With r²SCAN+D3(BJ), we obtain for Zn at the B position (site 2 of 2) in BS₂ (P2₁/c, #14) (1-in-8 replacement) a mean distance from the doped site to its 3 nearest neighbours of 2.221 Å and a change in volume per atom of 3.033 %.